According to LAK, tetragonal Cs2HgCl2 [P4/nmm] has a calculated minimum direct gap minus fundamental gap with the LAK functional of 1.30 eV.

According to LAK, Tl2Cu2SnS4 [Ibam] has a calculated minimum direct gap minus fundamental gap with the LAK functional of 0.32 eV.

According to LAK, tetragonal BaZn2As2 has a calculated minimum direct gap minus fundamental gap with the LAK functional of 0.44 eV.

At the LAK level, monoclinic BaFe2Se2S2 [C2/m] shows a calculated minimum direct gap minus fundamental gap with the LAK functional of 0.28 eV.